silver solute at the Σ3[11̄0](111) symmetrical tilt grain boundary in body-centered cubic tungsten (substituting for W 2.0 Å from the boundary plane, one solute atom per 0.70 nm²) was studied in r2SCAN (remark: this method missed its lab check), where its ΔE_seg (bulk W substitutional reference, negative = exothermic segregation) equals -1.09 eV.